DFT results

According to WC, an Ag_{Au}^{0} center (site 2 of 3) in Ba2Au4AgSi3 (barium gold silver silicide) in P-4m2 (30-atom host supercell) has an electronic DOS in a window of about ±0.4 eV centered on the Fermi energy of 0.409 states/eV per atom.

At the DFT (LDA) level, spinel VMg2O4 shows an electronic DOS in a window of about ±0.4 eV centered on the Fermi energy of 0.372 states/eV per atom, a near-E_F spin polarization of 99.23 % and a highest spin magnetic moment among all atomic sites of 0.920 μB.